Calculated properties

A sheet of HfSe₂ (double layer, interlayer rotation 180°, Se at the Hf top site) was studied in PBE+D3(BJ) (remark: doubtful), where its EA equals 5.07 eV.